Computed values

An ordered alloy with Be on 1 of 8 Ga sites in gallium arsenide (F-43m, no. 216) (F-43m Ga7BeAs8 cell, zero net charge, [111] tensile loading, transverse and shear stresses relaxed) was studied in r²SCAN, where its separation of the beryllium–arsenic neighbours most extended by the load at 0% applied tensile strain equals 2.295 Å, its separation of the beryllium–arsenic neighbours most extended by the load at 1% applied tensile strain equals 2.311 Å, its separation of the beryllium–arsenic neighbours most extended by the load at 2.5% applied tensile strain equals 2.333 Å, its separation of the beryllium–arsenic neighbours most extended by the load at 5% applied tensile strain equals 2.376 Å, its separation of the beryllium–arsenic neighbours most extended by the load at 7.5% applied tensile strain equals 2.442 Å and its separation of the beryllium–arsenic neighbours most extended by the load at 10% applied tensile strain equals 2.529 Å.